At the GGA-PBEsol level, AgAlS2 [P3m1, No. 156] shows a ΔH_f of -0.73 eV atom⁻¹.

According to OFR2, Ru2CuAl3 [Cmmm] has a ΔH_f of -0.60 eV atom⁻¹.